With DFT (r2SCAN), we obtain for an O atom (bonded to 1 In, 1 Ga and 1 Zn; 3.28 Å from the defect) at an O vacancy holding one H (charge +1; as H on metal; the missing O was bonded to 1 In, 2 Ga and 1 Zn; nearest metals Ga at 1.9 Å, Zn at 2.1 Å, In at 2.3 Å, Ga at 2.5 Å and Ga at 2.9 Å) in amorphous InGaZnO4 (remark: not checked against measurements; a learned potential made the glass; without the cell's charged background, about 0.2 eV higher per unit of positive charge; with the core hole its sign may differ) an initial-state O 1s binding-energy shift (relative to its element's mean in the defect-free film) of -0.30 eV and an initial-state O 1s binding-energy shift (relative to the same atom without the defect) of -0.13 eV.
Calculations on an O atom (bonded to 2 In and 2 Zn; 3.10 Å from the defect) at an O vacancy holding one H (charge -1; as H on metal; the missing O was bonded to 1 In and 3 Zn; nearest metals Zn at 2.0 Å, Zn at 2.1 Å, Zn at 2.4 Å, In at 2.5 Å and Zn at 3.1 Å) in amorphous In-Zn oxide (In:Zn = 1:3) with DFT (r2SCAN) (remark: not checked against measurements; a learned potential made the glass; it may ionize in a larger cell; metals trap two of the electrons, and in HSE06 such forms are almost never as stable as charge +1; includes a lasting rearrangement of the glass; without the cell's charged background, about 0.2 eV higher per unit of positive charge; with the core hole its sign may differ) yield an initial-state O 1s binding-energy shift (relative to its element's mean in the defect-free film) of 0.43 eV and an initial-state O 1s binding-energy shift (relative to the same atom without the defect) of 0.35 eV.